cubic platinum dialuminide [Fm-3m], diffusion of interstitial S, between jumps S replaces a lattice Pt and forces it out, taken at the rate-limiting saddle for 3D migration, where S adjoins 1 Pt and 6 Al and host Pt lies off the regular sites | r2SCAN meta-GGA | shortest S-Pt distance 2.24 Å | shortest S-Al distance 2.25 Å | distance of S from the nearest ideal Pt site (a vacated one) 1.16 Å